Simulation summary

SrSiAs2 in C2/c; r²SCAN + SOC; valence spin splitting 0.00 meV; valence spin splitting coefficient α 0.00 eV Å; conduction spin splitting 0.00 meV; conduction spin splitting coefficient α 0.00 eV Å
CHF2KO4S2 in P2_1/c; r²SCAN + SOC; valence spin splitting 0.00 meV; valence spin splitting coefficient α 0.00 eV Å; conduction spin splitting 0.00 meV; conduction spin splitting coefficient α 0.00 eV Å
CFC-13 in Cmc2_1; r²SCAN + SOC; valence spin splitting 10 meV; conduction spin splitting 0.00 meV
sulfuryl chloride in Fdd2; r²SCAN + SOC; valence spin splitting 4 meV; conduction spin splitting 0.00 meV